We ran optB88-vdW//r2SCAN+rVV10 on MoCl5 adsorbed on a full inhibitor layer of butylamine (bound by BuNH2 → C4H10N* + ½ H2; 6.1 per nm²) on bare W(110) (1.48 nm² cell) (remark: not checked against measurements; the adsorbed precursor is ionized, so this holds only at about one per cell) and found that its non-dissociative adsorption energy (negative if bound) is -1.54 eV. We ran ωB97M-V//r2SCAN+rVV10 on (ethylcyclopentadienyl)(pyrrolyl)ruthenium adsorbed on methylated amorphous SiO2 (a model of SiOCH), with 2.8 Si-CH3 and 1.4 OH per nm² (1.45 nm² cell) (remark: not checked against measurements; one patch of a glass that a learned potential made; the slab may have a lower form) and found that its non-dissociative adsorption energy (negative if bound) is -1.08 eV. When bis(ethylcyclopentadienyl)ruthenium adsorbed on a full inhibitor layer of isopropanol (bound by iPrOH → C3H7O* + ½ H2; 3.8 per nm²) on clean Ru(0001) (lateral cell area: 1.57 nm²) is calculated with r2SCAN+rVV10 (remark: not checked against measurements), the non-dissociative adsorption energy (negative if bound) is -0.64 eV. When H2 adsorbed on a full inhibitor layer of acetic acid (bound by AcOH + NH2* → C2H3O2* + NH3; 4.3 per nm²) on NH₂/NH-terminated amorphous Si₃N₄ (4.3 NH₂/nm², 4.3 NH/nm²) (lateral cell area: 1.16 nm²) is calculated with ωB97M-V//r2SCAN+rVV10 (remark: r2SCAN+rVV10 missed its lab check on layers' densities and losses; one patch of a glass that a learned potential made; the slab has a lower form), the non-dissociative adsorption energy (negative if bound) is -0.12 eV.